Simulation summary

Mn3Te4 (R-3m) was studied in rev-vdW-DF2+SOC, where its largest spin moment on one atom equals 3.957 μB and its largest orbital moment on one atom, in size equals 0.055 μB.
IrRh3 (Pm-3m) was studied in HSE, where its calculated band gap equals 0.00 eV.